Calculated properties

α-cristobalite SiO<sub>2</sub>(101) surface with 4.9 single silanol groups per nm², band of the bend of OH bonded to Si (mixed with the Si-O stretch of OH bonded to Si; motion of the slab's own bonds; the lower in wavenumber of 2 such; one mode per cell) at the reacting site after the step O-HfBr3* + H2O → O-HfBr2(OH)* + HBr (earlier: HfBr4 binds at O-H and loses Br as HBr), A<sub>cell</sub> = 1.6 nm² | rev-vdW-DF2 (remark: such values missed their lab check in r2SCAN+rVV10; the product may have lower forms) | harmonic wavenumber 871 cm-1